pyrite-type CdSe₂ by rSCAN -> ΔH_f -0.5 eV per atom
NiAl2O4 in Fd-3m, +1.5% uniaxial strain along [110] by PET-OMat-S (machine-learned potential) -> strain energy 1.336 meV atom⁻¹, σ_uniaxial (tensile > 0) 3.070 GPa